Calculated properties

Ti2As (I4/mmm), (001) slab, 14.1 Å thick / BEEF-vdW / surface energy γ: 1.61 J/m^2